Formula	Symmetry	lab value	Functional	Bulk modulus [GPa]
PbHfSe₃	P1̄, #2	-	PBEsol	28
Mg₃ZnGe₄O₁₂	C2, #5	-	rigid-ion Morse (force field)	62
La₂Co₃Ge	R3̄m, #166	-	PBEsol	121
Ga₃AsSb₂	P3m1, #156	-	PET-OMAD-S (machine-learned potential)	53
Cd₃Ga₃Bi₃SeS₂	Cm, #8	-	SevenNet-0 (machine-learned potential)	32
WRu3Cu2	P4/mmm	-	PET-OMAD-S (machine-learned potential)	241
BaCd2O3	P-3m1	-	optPBE-vdW	98
Ta₆Ge₂P	P6̄2m, #189	-	PET-OMat-S (machine-learned potential)	200
B₄N₂AsP	Pm, #6	-	GFN1-xTB (tight binding)	217
CaF2	P42/mnm	CaF2 (fluorite, Fm-3m): bulk modulus = 86.4 GPa (isotropic polycrystalline average)	PBEsol	70
CsRbSe	F-43m	-	PBEsol	14
MgZnSeTe	Cc, #9	-	r2SCAN	49
Mg₄IrCu	I422, #97	-	PBEsol	72
TaW₂MoN₄	Amm2, #38	-	PBEsol	384
LaIrGa5	P4/mmm	-	MACE-MPA-0 (machine-learned potential)	84
In₆AlP₅As₂	R3m, #160	-	PBEsol	66
Si₃CO₈	C2, #5	-	PBEsol	32
NbWTe₄	P2/m, #10	-	r2SCAN+rVV10	36
La3YO	Pm-3m	-	PBEsol	58
CdHgZn₅S₇	R3m, #160	-	MACE-MPA-0+D3(BJ) (machine-learned potential)	71
Ta₂Co₂Ir₃Rh	Fmmm, #69	-	PBEsol	315
CdAl2GeSbAs3	Cm	-	PET-OMat-S (machine-learned potential)	54
LaPtSb	F4̄3m, #216	-	r2SCAN	92
Mg5HgO6	C2/m	-	PBEsol	150
Cu₃NbSe₂Te₂	Cmm2, #35	-	PET-OMAD-S (machine-learned potential)	37
YRu₂GaSi	I4mm, #107	-	PBEsol	144
Mg₂La₃In	P4/mmm, #123	-	PBEsol	39
CsKS	F4̄3m, #216	-	MACE-MPA-0+D3(BJ) (machine-learned potential)	19
BiGaO₃	R3̄, #148	-	LDA	53
PbSi₄C₅	I4̄m2, #119	-	PBEsol	193
In₂GaAs₂Bi	Cm, #8	-	PBEsol	50
Zr₄InSnN₂	P6̄m2, #187	-	PBEsol	150